At the RPBE//r2SCAN+rVV10 level, the ligand transfer O* + SOF2 → O-SOF* + F*, which hands F to a top Hf atom (originally bonded to 6 O) on adsorbate-free m-HfO2(-111) (1.31 nm^2 surface supercell) (remark: not checked against measurements) shows an energy barrier from the adsorbed state of 0.04 eV, an ETS − E_separated reactants of 0.18 eV, an Ea,rev of 1.39 eV and a max_(i<j) (Ej − Ei) along the reaction path of 0.18 eV. According to rev-vdW-DF2, an ordered monolayer of the amine C18H39N (R-NH2 → RNH2*, R = octadecyl) on bare Al(111) (4.84 molecules per nm², 1 per cell) (remark: this kind of calculation missed its lab check) has a d_SAM (top uncoated-surface atom to top adsorbate atom, excl. H) of 21.5 Å. At the vdW-DF2 level, the SiHCl3 adsorption complex on clean Ta(110) (molecular adsorbate, areal density 0.81 nm⁻²) (remark: the same calculation in r2SCAN+rVV10 missed its lab check; at best metastable, as a reacted form is lower in r2SCAN+rVV10) shows an adsorption energy, defined as E(adsorbate/surface) − E(surface) − E(free adsorbate) of -0.33 eV. According to rev-vdW-DF2, the reaction Ru(PhEt)(chd)* + O* → Ru(chd)* + cyclo[C(CH2CH3)CH(O)CHCHCHCH]* on Ru(10-11) (PhEt: ethylbenzene, chd: 1,3-cyclohexadiene) (remark: this method puts whole depositions too far uphill; an adsorbed state has a lower form, perhaps behind a barrier; an adsorbate's ring lies on the surface, and has nearly left its metal) has an energy change of the surface reaction, each species adsorbed on its own of -1.91 eV. According to TASK, P on Ge's site near the interface of GeO2 on Ge(001) (3.6 Å into the Ge from interface 1) (remark: one site in one model; the same calculation in HSE06 missed its lab check) has an ε(+1/-1) − E_VBM, Ge of 0.42 eV. At the CCSD(T)//ωB97X-D3(BJ) level, the gas-phase dissociative ionization e⁻ + Si(OH)2(OEt)2 → Si(OH)(OEt)2 + OH⁺ + 2 e⁻ (remark: not checked against measurements) shows a 0 K thermochemical limit for the reaction of 18.87 eV. At the DFT (LDA) level, an antiparallel bilayer of MgBr2 on HfSe2 in AbC BaC stacking (sites lettered from the bottom, anions in capitals, strained to a common lattice) (remark: not checked against measurements) shows a total energy relative to the AbC AcB stacking of 11.24 meV per unit cell, an interlayer distance between facing atomic planes of 3.139 Å, a dipole potential step (upper vacuum relative to lower vacuum) of 84.6 mV, a rigid-layer shear mode frequency of 11.5 cm^-1 and an out-of-plane rigid-layer mode frequency of 29.2 cm^-1. At the r2SCAN+rVV10 level, a shorted capacitor of wurtzite Al0.67Sc0.33N (0001) between Ti-ended TiN(111) electrodes (8 cation planes thick, ordered alloy with zigzag chains of the rarer cation, rock-salt TiN strained to fit the film, single domain, with 1/3 F added for each outermost cation at its top interface, polarized toward the top interface, planes counted from the interface that the polarization points away from) (remark: not checked against measurements; the electrode is strained by up to 5.6%) shows a polar cation–anion off-centring along the film normal in cation layer 7 of 0.51 Å and a polar cation–anion off-centring along the film normal in cation layer 8 of 0.54 Å. According to LAK on r2SCAN geometries, an H atom (neighbours Ga at 1.57 Å (which has 4 O); nearest O at 2.48 and 2.48 Å) at an O vacancy with one H 2.3 Å away (charge 0; as H on metal; the missing O was bonded to 1 In and 2 Ga; the metals nearest to the vacant site are Ga at 1.7 Å, Ga at 2.0 Å, In at 2.2 Å, Zn at 3.1 Å and Ga at 3.2 Å) in amorphous In-Ga-Zn-O (In:Ga:Zn = 1:4:1) (remark: not checked against measurements; a learned potential made the glass; this form is never the stable one in HSE06) has an isotropic part of the ¹H hyperfine tensor of 126 MHz, a ¹H hyperfine interaction along the principal axis of weakest coupling of 123 MHz, a ¹H HFCC (intermediate-magnitude principal component) of 124 MHz and a ¹H A-tensor principal value (largest by absolute value) of 131 MHz. According to DFT-PBEsol, non-crystalline Ir54Ta36N10 (prepared by the melt-quenching technique) (remark: a learned potential made the glass) has a d_min(N–N) of 2.44 Å, a closest N···Ta contact of 1.97 Å, a closest N···Ir contact of 1.97 Å, a d_min(Ta–Ta) of 2.85 Å, a closest Ta···Ir contact of 2.42 Å and a d_min(Ir–Ir) of 2.42 Å. At the DFT-r2SCAN level, F-43m InSb containing 4.5×10²⁰ cm⁻³ of Ge_In defects (3.12% of In sites) (r2SCAN+rVV10 cell dimensions of the dopant-free crystal, periodic dopants in the neutral charge state, local point group -43m) (remark: not checked against measurements) shows a mean NN distance dNN of Ge of 2.730 Å, a Ge off-center displacement of 0.00 Å and an avg. NN bond length of the replaced host atom (undoped) of 2.824 Å. According to r2SCAN ΔSCF on r2SCAN+rVV10 geometries, an F atom (in C2F3O2; bonded to C; one of 3 alike) of the adsorbed product of the step OH* + CF3COOH → O2CCF3* + H2O on hydroxylated (010) surface of β-Ga2O3 with OH densities of 5.8 nm⁻² (terminal) and 5.8 nm⁻² (bridging) (0.73 nm⁻² coverage) (remark: not checked against measurements; the product may have lower forms) has a F 1s XPS chemical shift referenced to the F atom bonded to C in the free CF3COOH molecule of -1.22 eV, an initial-state contribution to the F 1s core-level shift relative to F bonded to C in gas-phase CF3COOH of -0.35 eV and a F 1s BE shift due to final-state effects, referenced to F bound to C in CF3COOH vapor of -0.87 eV. According to DFT-HSE06, the H-Si pair (H_i–Si_Ga) in cubic gallium phosphide (charge +1, spin 1/2, about C3v symmetry, nucleus: P with 4 Ga at 2.34 to 2.36 Å, 3.56 Å from the atom with the most spin, mean of 3 alike) (remark: this charge is never the stable one) has an atomic spin population (Voronoi partitioning) of 0.015 electrons, a s-orbital spin population in the atom's PAW sphere of 0.002 electrons, a PAW-sphere p spin population of the atom of 0.005 electrons and an integrated d spin density inside the atomic PAW sphere of 0.001 electrons. According to rev-vdW-DF2, Al(Me-amd)Cl2 adsorbed on Al/Cu-terminated η2-CuAl(001) (axes b < c < a) (Me-amd: N,N'-dimethylacetamidinate) (remark: this method missed its lab check on binding energies) has a Gibbs free energy change on adsorption (harmonic) at 200 °C and 10 Pa of -0.46 eV, a Gibbs free energy change on adsorption (harmonic) at 300 °C and 10 Pa of -0.14 eV and a Gibbs free energy change on adsorption (harmonic) at 400 °C and 10 Pa of 0.18 eV. At the r2SCAN+rVV10 level, a gain peak (mostly the symmetric C-H stretch of CH3 bonded to Si) in the infrared difference spectrum (after less before, reacting groups only, field normal to the surface, 20 cm-1 line width) of the step O-H* + SiMe3(NMe2) → O-SiMe3* + HNMe2 on hydroxylated hexagonal La2O3(0001), with 10.0 OH per nm² (1.2 nm² cell) (remark: such values missed their lab check in r2SCAN+rVV10; one of several forms of this termination; the product may have lower forms) shows a harmonic vibrational frequency of 3001 cm^-1. At the DFT-HSE06 level, the Sb-N pair (SbSi–NSi) in silicon-I (most stable geometry for each charge state) shows a relaxation volume of the defect with charge 0 of -11.7 Å³, a rate of change of formation energy with (001) in-plane biaxial tensile strain at charge 0 of 90 meV/%, a strain derivative of the defect formation energy for uniaxial stress along [110] (tensile strain positive), charge state 0, minimum over defect orientations of -34 meV/% and a dE_f/dε for uniaxial stress ∥ [110] (ε > 0 in tension, q = 0, max. over orientations) of 119 meV/%. According to RPBE molecular dynamics, one impact of a neutral 25 eV N atom on single layer of MoS2 (θ = 0°, trajectory passing 1.44 Å from one outermost S and 1.89 Å from a second outermost S, substrate at 0 K) (remark: not checked against measurements; one trajectory, not a mean) has a maximum energy imparted to any substrate atom of 2.02 eV. According to transition-state theory on HSE06-D3(BJ)//r2SCAN+rVV10, the reaction OH* + H2O2 → OOH* + H2O (surface group's replacement) on non-crystalline InGaZnO4 bearing 6.9 surface OH groups per nm² (slab area 1.16 nm² per cell) (remark: not checked against measurements; a higher saddle may lie on the way; one patch of a glass that a learned potential made; the products lie above the transition state) has a log10 of the rate constant (s⁻¹) for reaction from the adsorbed state at 400 °C of 6.4. At the ωB97X-D3(BJ) level, the reactant complex of the gas-phase ligand exchange Al(C2H5)2(CH3) + Zn(C2H5)2 → Al(C2H5)3 + Zn(C2H5)(CH3) (singlet) shows an Al–C separation for the bond that undergoes scission in the reaction of 2.00 Å, a Mayer bond order (MBO) of the Al–C bond cleaved during the reaction of 1.01, a Zn–C separation for the bond that undergoes scission in the reaction of 2.05 Å, a Mayer bond order (MBO) of the Zn–C bond cleaved during the reaction of 0.74, an Al–C distance (bond formed in the reaction) of 2.29 Å and a MBO of the Al–C bond that forms in the reaction of 0.32. According to LC-ωPBE-D3(BJ)/SMD//B3LYP-D4, the aqueous cleavage of the Si-Ge bond of SiH2(OH)-GeH3 (a cluster model of SiGe) by water (helped by H3PO4) (3 further explicit waters, etchant at 1 mol/L, direct path with no adduct) (remark: this method missed its lab check) has a ΔG(separated reactants → reactant complex) at 25 °C of 18.7 kJ mol⁻¹, a Gibbs energy of the first transition state relative to the separated reactants (Si-O forms, Si-Ge breaks and 2 H transfers, 25 °C) of 114.4 kJ/mol, a Gibbs energy with respect to the infinitely separated reactants of the intermediate with the bond cleaved and a new group attached to the centre at 25 °C of 94.3 kJ mol⁻¹ and a Gibbs free energy change from the separated reactants to the product complex at 25 °C of -60.1 kJ mol⁻¹. According to DFT-r2SCAN, Te at the Se position (TeSe) in MgZn7Se8 [F-43m, #216] (ordered alloy, 16e site, 4 Zn neighbours at a mean 2.47 Å) has a Bader charge on Te for defect charge state q = 0 of -0.61 e. At the r2SCAN on r2SCAN+rVV10 geometries level, the adsorbed product of the step Ti(NMe2)4 → Ti(NMe2)3* + NMe2* on bare GaAs(110) (coverage 0.74 per nm²) (remark: the product may have lower forms) shows an adsorption-induced vacuum level shift ΔE_vac (relative to the surface without adsorbate) of -1.34 eV. According to DFT-PBEsol, the band of the Ge-H stretch of GeH bonded to three Ge (4 modes per cell) at the reacting site after the step Ge-H* + MoO2Cl2 → Ge-MoO2Cl* + HCl on hydrogen-terminated germanium (111) with one hydrogen atom on every surface atom (supercell cross-section 1.2 nm²) (remark: the product may have lower forms) has a ⟨d⟩ of the stretching bonds of 1.549 Å. According to HSE06 on r2SCAN geometries, an O atom (bonded to 4 Zn at 1.90 to 1.99 Å) in non-crystalline Ga-Zn oxide of metal composition Ga:Zn = 1:1 (sample 6, generated by quenching, no defect introduced) (remark: such values missed their lab check; a learned potential made the glass) has a ¹⁷O quadrupolar coupling constant C_Q of -2.33 MHz.